Crystal & Symmetry & System & Method & Remark & Result \\
\hline
cleavage of the HSCH₂CH₂S–H bond in gas-phase HSCH₂CH₂SH & - & parent molecule: 1,2-ethanedithiol & PBE0-D3(BJ)//ωB97X-D3(BJ) & not checked against measurements & energy required to break the bond at T = 0 K 3.56 eV \\
Al(CH₃)ClI/Al₃Sc(111) with mixed Al/Sc termination & - & - & detailed balance with unit sticking on optB88-vdW//rev-vdW-DF2 & the same calculation in rev-vdW-DF2 missed its lab check on binding energies; some starts fell apart, so it may be short-lived & log₁₀ of the desorption rate coefficient in s⁻¹ at 200 °C -4.3; log₁₀ of the desorption rate coefficient in s⁻¹ at 300 °C -0.5; log₁₀ of the desorption rate coefficient in s⁻¹ at 400 °C 2.0 \\
reaction PbF₃(g) + e⁻ → PbF₂⁺(g) + F⁻(g) + e⁻ & - & - & PBE0-D3(BJ)//ωB97X-D3(BJ) & not checked against measurements & 0 K thermochemical threshold energy 9.52 eV \\
Ge-site P-doped Si₃Ge (P-4m2, P/(P+Ge) = 1.56%, N_P = 1.9×10²⁰ cm⁻³) & - & periodically doped ordered alloy, neutral impurities, r2SCAN cell parameters from before doping, excluding SOC & r2SCAN & not checked against measurements; the sampled k-points may miss some valleys & Fermi energy measured from the bottom of the conduction band 0.227 eV \\
amorphous InGaZnO4 & - & In atom (bonded to 5 O and 1 H; to 6 O without the defect; 2.22 Å from the defect) at an O vacancy holding two H (charge +2; as one H on metal and a hydroxyl; the missing O was bonded to 3 In and 1 Ga; nearest metals In at 2.1 Å, In at 2.2 Å, Ga at 2.3 Å, In at 2.4 Å and Ga at 3.4 Å) & HSE06 on r2SCAN geometries & such values missed their lab check, which had only other elements; a learned potential made the glass & quadrupole coupling constant C_Q of ¹¹⁵In 179 MHz \\
gas-phase dissociation Si(iBu)Cl2 → Si(iBu)Cl + Cl & - & - & PBE0-D3(BJ)//ωB97X-D3(BJ) & not checked against measurements & energy required to break the bond at T = 0 K 3.58 eV \\
HfO₂/SiO₂:N/Si(001) & - & O atom (bonded to 2 Si at 1.61 to 1.62 Å with an angle of 141°; 1.7 Å into the amorphous SiO2 from the Si/SiO2 interface at the channel's lower face) in a stack & HSE06 ΔSCF & atoms' shifts narrowly missed their lab check; one small model of the interface & O 1s core-electron binding-energy shift ΔEb against the interior average of the amorphous SiO₂ on the top face of the channel 0.21 eV \\
anatase TiO₂ supercell of 8 formula units with 1 Nd substituting for Ti and 1 F for O & - & lowest-energy ordering found, stress-free Cm structure, ideal anatase setting with a ≤ b, clamped single-domain response at 0 K & r2SCAN+rVV10 with PBEsol's Born charges and ε∞ & this method missed its lab check; a very soft mode makes the permittivity uncertain along one axis; functionals disagree over twofold along one direction; the cell is polar, so this may be a frozen ferroelectric's response; its symmetry isn't settled & directionally averaged static relative permittivity εr 84.4; total (electronic + ionic) dielectric constant along a 34.9; εb(0) 193; static dielectric tensor component εcc 25.3 \\
gaseous MnI(CO)2⁻ & - & anion of: dicarbonyliodomanganese & ωB97M-V//ωB97X-D3(BJ) & spin-contaminated & multiplicity of the most stable spin state 4 \\
Zn/Sn co-substituted wurtzite GaN with cation-site fractions of 4.17% Zn and 4.17% Sn & - & stress-free, Ga₄₄Zn₂Sn₂N₄₈ SQS supercell, one configuration & r2SCAN+rVV10 & - & average Born effective charge of N perpendicular to the c axis -2.64 e; mean Born dynamical charge of N along [0001] or [001] (c axis) -2.78 e \\
diamond-cubic Ge & Fd3̄m, #227 & vacancy–O complex (v(Ge)–Oᵢ), at the measured lattice, charge -1, spin 1/2, about Cs symmetry, nucleus: Ge with 4 Ge at 2.45 to 2.49 Å, 7.51 Å from the atom with the most spin & DD-PBE0 on HSE06 geometries & probably depends on the cell's size; sensitive to the k-mesh; the isotropic part lacks core polarization & a_iso(⁷³Ge) -14.6 MHz; anisotropic ⁷³Ge hyperfine coupling constant b (A∥ = a + 2b) -0.93 MHz \\
an O vacancy near the interface of amorphous Al2O3 on amorphous InGaZn4O7 & - & 1.4 Å into the amorphous InGaZn4O7 from interface 2, total charge 0, reaction: the O vacancy + H2 → 2 H on its cations & RPBE & one path at one site in one model; not checked against measurements & relative energy of the transition state (zero: separated neutral site and H₂ gas molecule) 2.25 eV; energy of the reaction-path end point relative to the neutral site and H₂ at infinite separation 1.09 eV \\
otherwise H-terminated Si(001)-(2×1) with rebonded SB steps & - & reaction Ge2H6(g) → GeH3* + GeH3* (dissociative adsorption) at the two atoms of the upper terrace's last dimer (bare Si and bare Si), 4.73 nm² surface cell & rev-vdW-DF2//r2SCAN+rVV10 & not checked against measurements; other bonds change too; the product isn't quite the equation's & product energy referenced to the separated reactants -1.23 eV \\
theta-Al₂O₃ & C2/m, #12 & Hf–Si complex (Hf(Al)–Si(Al)), charge -1, Cs symmetry, atom: the defect's Si, with 4 O as neighbours & PBEsol at r2SCAN's lattice & - & Einstein wavenumber ν̃_E in the stiffest direction with the remaining atoms held fixed 505 cm⁻¹ \\
first transition state in the wet etching of SiCN by F⁻(aq), modeled as Si-N bond breaking in the Si(CH₃)(NH₂)₂-NHSiH₃ cluster & - & 3 further explicit waters, etchant at 1 mol/L, associative path; at this point: Si-F forms & ωB97M-V/SMD//B3LYP-D4 & - & Wiberg bond index of the Si–N bond to the leaving group 0.76; intrinsic atomic orbital (IAO) charge on the Si center 1.67 e; leaving N atom charge (IAO) -1.18 e; Wiberg bond index of the forming Si–F bond 0.17 \\
cubic AlRu & Pm3̄m, #221 & F interstitial defect (Fᵢ), F₂ partial pressure of 1 bar, provided no compound precipitates & r2SCAN+rVV10 on rescaled r2SCAN geometries & not checked against measurements & base-10 logarithm of the solid solubility of fluorine at 100 °C in atoms per matrix atom -15.5; base-10 logarithm of the solid solubility of fluorine at 400 °C in atoms per matrix atom -10.1; base-10 logarithm of the solid solubility of fluorine at 800 °C in atoms per matrix atom -7.6 \\